{"formula": "amorphous HfO2 with 6.7 OH/nm²", "case": "reaction Si2H6 → SiH2(SiH3)* + H*, cell footprint 1.19 nm², gas pressure set to 10 Pa", "xc": "transition-state theory on optB88-vdW//r²SCAN+rVV10", "remark": "r2SCAN+rVV10 missed its lab check on sticking probabilities; a lower path may exist; one patch of a glass that a learned potential made; other bonds change too; the saddle may be that of another motion; with estimated vibrations", "log10 of the first-order rate constant for reaction of the adsorbed species, in s⁻¹, at 250 °C": 0.8}
{"formula": "clean TiN(100) surface", "case": "reaction MoO2(acac)2 → C10H13MoO6* + H* (by C-H scission, on the surface's metal atoms; MoO2(acac)2 = bis(acetylacetonato)dioxomolybdenum), A = 1.78 nm² per cell", "xc": "r²SCAN+rVV10", "remark": "crowded by its periodic images", "Bader atomic charge of the C atom taking part in the reaction, at the transition state [e]": -0.03, "Bader atomic charge of the H atom taking part in the reaction, at the transition state [e]": -0.30}
{"formula": "bare W(110)", "case": "MoCl5 adsorbed on a full inhibitor layer of imidazole (bound by imidazole → C3H3N2* + ½ H2; 6.1 per nm²), 1.48 nm² cell", "xc": "transition-state theory on r²SCAN+rVV10", "remark": "not checked against measurements; each molecule is taken to wait as the bound ion; the adsorbed precursor is ionized, so this holds only at about one per cell; with estimated vibrations", "Arrhenius parameter Ea of molecular desorption at 400 °C [eV]": 3.19, "log10(ν_des / s⁻¹) for desorption of the intact molecule at 400 °C": 16.8, "250 °C rate constant for desorption as the intact molecule, as log10(k/s⁻¹)": -13.9, "400 °C rate constant for desorption as the intact molecule, as log10(k/s⁻¹)": -7.0, "550 °C rate constant for desorption as the intact molecule, as log10(k/s⁻¹)": -2.7}
{"formula": "amorphous SiO2 with 4.1 OH/nm²", "case": "H2 adsorbed on a full inhibitor layer of CF3COOH (bound by CF3COOH + OH* → C2O2F3* + H2O; 3.4 per nm²), A = 1.45 nm² per cell", "xc": "rev-vdW-DF2//r²SCAN+rVV10", "remark": "r2SCAN+rVV10 missed its lab check on layers' densities and losses; one patch of a glass that a learned potential made; the slab has a lower form", "E_ads of the molecule (negative = bound) [eV]": -0.11}
{"formula": "bare ruthenium(0001)", "case": "reaction [C5H14NSi]* + HfCp(NMe2)3 → NMe2* + [C5H14NSi]Hf(C5H5)(NMe2)2* (HfCp(NMe2)3 = (cyclopentadienyl)tris(dimethylamido)hafnium) at a full inhibitor layer of (dimethylamino)trimethylsilane (bound by SiMe3(NMe2) → SiC5H14N* + ½ H2; 1.9 per nm²), cell footprint 1.57 nm², gas pressure set to 10 Pa", "xc": "transition-state theory on optB88-vdW//r²SCAN+rVV10", "remark": "not checked against measurements; from a constrained structure, not a true saddle; with estimated vibrations", "log10 of the first-order rate constant for reaction of the adsorbed species, in s⁻¹, at 250 °C": -20.6}